DFT results

When Mo(CO)6 adsorbed on β-Si3N4(0001) with 6.0 Cl and 6.0 NH per nm² (1.50 nm² cell) is calculated with ωB97M-V//r2SCAN+rVV10 (remark: not checked against measurements), the adsorption energy for molecular (undissociated) adsorption, negative if favourable is -0.43 eV.
When bis(ethylcyclopentadienyl)ruthenium adsorbed on a full inhibitor layer of hexanethiol (bound by HexSH → C6H13S* + ½ H2; 5.6 per nm²), less one molecule per cell, on clean TiN(100) surface (1.78 nm² cell) is calculated with rev-vdW-DF2//r2SCAN+rVV10 (remark: not checked against measurements), the adsorption energy for molecular (undissociated) adsorption, negative if favourable is -0.56 eV.
When tricarbonyl(trimethylenemethane)ruthenium adsorbed on a full inhibitor layer of acetylacetone (enol) (bound by Hacac → C5H7O2* + ½ H2; 3.3 per nm²) on bare Mo(110) (1.54 nm² cell) is calculated with r2SCAN+rVV10 (remark: not checked against measurements), the adsorption energy for molecular (undissociated) adsorption, negative if favourable is -0.54 eV.
When tetrakis(dimethylamido)hafnium adsorbed on a full inhibitor layer of (dimethylamino)trimethylsilane (bound by SiMe3(NMe2) + H* → SiC3H9* + C2H7N; 2.7 per nm²), less one molecule per cell, on amorphous WO3 with 4.1 OH per nm² (a model of tungsten's native oxide) (1.46 nm² cell) is calculated with rev-vdW-DF2//r2SCAN+rVV10 (remark: not checked against measurements; one patch of a glass that a learned potential made), the adsorption energy for molecular (undissociated) adsorption, negative if favourable is -0.65 eV.
We ran r2SCAN+rVV10 on dicarbonyl(cyclopentadienyl)cobalt adsorbed on a full inhibitor layer of butanethiol (bound by BuSH → C4H9S* + ½ H2; 5.7 per nm²), less one molecule per cell, on clean (0001) facet of Ru (1.57 nm² cell) (remark: not checked against measurements; it binds more strongly between the inhibitors) and found that its adsorption energy for molecular (undissociated) adsorption, negative if favourable is -0.65 eV.
We ran optB88-vdW//r2SCAN+rVV10 on trimethylaluminium adsorbed on a full inhibitor layer of butanethiol (bound by BuSH → C4H9S* + ½ H2; 6.1 per nm²), less one molecule per cell, on clean (111) facet of Cu (1.48 nm² cell) (remark: not checked against measurements) and found that its adsorption energy for molecular (undissociated) adsorption, negative if favourable is -0.58 eV.
We ran HSE06-D3(BJ)//r2SCAN+rVV10 on isopropoxodimethylaluminium adsorbed on a full inhibitor layer of aniline (bound by aniline + OH* → C6H6N* + H2O; 4.5 per nm²), less one molecule per cell, on non-crystalline Al2O3 with 7.2 surface OH groups per square nanometer (1.11 nm² cell) (remark: not checked against measurements; one patch of a glass that a learned potential made; the slab has a lower form) and found that its adsorption energy for molecular (undissociated) adsorption, negative if favourable is -1.06 eV.
When HfCl4 adsorbed on a full inhibitor layer of hexanethiol (bound by HexSH + OH* → C6H13S* + H2O; 4.2 per nm²), less one molecule per cell, on non-crystalline HfO2 with 6.7 surface OH groups per square nanometer (1.19 nm² cell) is calculated with optB88-vdW//r2SCAN+rVV10 (remark: not checked against measurements; includes a rearrangement of the surface; one patch of a glass that a learned potential made), the adsorption energy for molecular (undissociated) adsorption, negative if favourable is -1.81 eV.
We ran optB88-vdW//r2SCAN+rVV10 on H2 adsorbed on a full inhibitor layer of butylphosphonic acid (bound by BuPO3H2 + OH* → PC4H10O3* + H2O; 4.7 per nm²) on non-crystalline Ta2O5 with 4.7 surface OH groups per square nanometer (1.27 nm² cell) (remark: r2SCAN+rVV10 missed its lab check on layers' densities and losses; one patch of a glass that a learned potential made; the reference surface relaxed to a lower form; the slab has a lower form) and found that its adsorption energy for molecular (undissociated) adsorption, negative if favourable is -0.20 eV.
We ran rev-vdW-DF2//r2SCAN+rVV10 on bis(cyclopentadienyl)dimethylhafnium adsorbed on a full inhibitor layer of acetylacetone (enol) (bound by Hacac → C5H7O2* + ½ H2; 2.7 per nm²), less one molecule per cell, on clean (110) facet of W (1.48 nm² cell) (remark: not checked against measurements) and found that its adsorption energy for molecular (undissociated) adsorption, negative if favourable is -1.59 eV.
When tetrakis(dimethylamido)hafnium adsorbed on a full inhibitor layer of bis(dimethylamino)dimethylsilane (bound by SiMe2(NMe2)2 + H* → SiC4H12N* + C2H7N; 1.4 per nm²) on Cu native-oxide surrogate, Cu2O(100) with 5.6 bridging OH per square nanometer (1.43 nm² cell) is calculated with optB88-vdW//r2SCAN+rVV10 (remark: not checked against measurements), the adsorption energy for molecular (undissociated) adsorption, negative if favourable is -1.13 eV.
When TiCl4 adsorbed on a full inhibitor layer of acetic acid (bound by AcOH + OH* → C2H3O2* + H2O; 3.4 per nm²) on non-crystalline SiO2 with 4.1 surface OH groups per square nanometer (1.45 nm² cell) is calculated with ωB97M-V//r2SCAN+rVV10 (remark: not checked against measurements; one patch of a glass that a learned potential made; the slab has a lower form), the adsorption energy for molecular (undissociated) adsorption, negative if favourable is -0.87 eV.
We ran optB88-vdW//r2SCAN+rVV10 on tricarbonyl(trimethylenemethane)ruthenium adsorbed on a full inhibitor layer of ethanol (bound by EtOH → C2H5O* + ½ H2; 5.4 per nm²) on clean (0001) facet of Co (1.47 nm² cell) (remark: not checked against measurements) and found that its adsorption energy for molecular (undissociated) adsorption, negative if favourable is -0.48 eV.
When HfCl4 adsorbed on a full inhibitor layer of butanethiol (bound by BuSH + OH* → C4H9S* + H2O; 3.0 per nm²), less one molecule per cell, on m-ZrO2(-111) hydroxylated with 4.5 bridging OH nm⁻² (1.33 nm² cell) is calculated with r2SCAN+rVV10 (remark: not checked against measurements), the adsorption energy for molecular (undissociated) adsorption, negative if favourable is -2.77 eV.
We ran rev-vdW-DF2//r2SCAN+rVV10 on MoO2Cl2 adsorbed on a full inhibitor layer of 3-hexyne (bound by hexyne + H* → C6H11*; 2.7 per nm²) on amorphous TiO2 with 4.1 OH per nm² (1.46 nm² cell) (remark: not checked against measurements; one patch of a glass that a learned potential made) and found that its adsorption energy for molecular (undissociated) adsorption, negative if favourable is -0.54 eV.